[PW91] TiCoCu2 (space group Pmmm): net moment = 0.11 μB/atom
[Stillinger-Weber (force field)] Cd4SSeTe2 (space group Pm, No. 6): volume = 29.9 Å³/atom
[PBE] CuTe, sheet, +1.5% biaxial strain in its plane: mean distance to the nearest neighbour = 2.623 Å, height between the outermost atoms = 3.780 Å, shortest distance from Te to its first shell of neighbours = 2.623 Å, longest distance from Te to its first shell of neighbours = 2.711 Å
[PBE+D3(BJ)] 1T-HfSe2 (space group P-3m1, No. 164), +1.5% biaxial strain in the (0001) plane (remark: without LO-TO splitting): top optical phonon = 213 cm-1
[optB88-vdW] AgCu2Sn (space group Amm2, No. 38), +1.5% biaxial strain in the (100) plane: density of states within about 0.2 eV of the Fermi level = 0.276 states/eV per atom, energy relative to the unstrained cell = 2.490 meV/atom, mean in-plane stress, positive in tension = 1.577 GPa
[LDA] Cu2ZnPbS4 (space group I-4, No. 82) (remark: doubtful): density of states within about 0.2 eV of the Fermi level = 0.238 states/eV per atom
[optB88-vdW] AlPO4 (space group I-4), -1.5% biaxial strain in the (001) plane: mean electron mass = 0.56 m_e
[LDA] rutile SnO2, +2% biaxial strain in the (001) plane: lattice constant a = 4.825 Å, lattice constant c = 3.156 Å, density = 6.812 g/cm³, mean distance to the nearest neighbour = 2.059 Å, shortest distance from O to its first shell of neighbours = 2.059 Å, longest distance from O to its first shell of neighbours = 2.088 Å; vs measured: unstrained SnO2 (tetragonal, P42/mnm): a = 4.737, c = 3.185 Å, density = 6950 kg/m³ (293 K)